First-principles data

Formula, Symmetry, Case, Theory, Remark, Result
alpha-Al2O3, R-3c, "Hf on Al's site next to a vacancy of Al, charge +1, spin 3/2, about C1 symmetry, nucleus: O with 4 Al at 1.87 to 1.99 Å, 4.85 Å from the atom with the most spin", PBEsol on HSE06 geometries, the ground state is unsure, isotropic ¹⁷O hyperfine coupling a -6.93 MHz; axial ¹⁷O hyperfine coupling b (A∥ = a + 2b) -8.71 MHz; quadrupole coupling eQVzz/h of ¹⁷O 3.10 MHz; net spin on the atom (in its Voronoi cell) 0.159 electrons
o-hafnium dioxide, Pca2_1, "H–Mg defect pair (H_i–Mg_Hf), charge 0, spin 1/2, about C1 symmetry, nucleus: O with 3 Hf at 2.02 to 2.21 Å, 2.6 Å from the atom with the most spin", r²SCAN on HSE06 geometries, this charge is never the stable one; the electron may be partly the host's own; in a test radical the isotropic part was over 25% off the all-electron value, isotropic ¹⁷O hyperfine coupling a -16.7 MHz; axial ¹⁷O hyperfine coupling b (A∥ = a + 2b) -14.4 MHz
baddeleyite (zirconium oxide), -, "vacancy–Y defect pair (V_O–Y_Zr), charge 0, spin 1/2, on the O site with 3 Zr at a mean 2.09 Å, about C1 symmetry, nucleus: O with 3 Zr at 2.05 to 2.20 Å, 3.77 Å from the atom with the most spin", r²SCAN on HSE06 geometries, in a test radical the isotropic part was over 25% off the all-electron value, isotropic ¹⁷O hyperfine coupling a -6.59 MHz; axial ¹⁷O hyperfine coupling b (A∥ = a + 2b) -1.70 MHz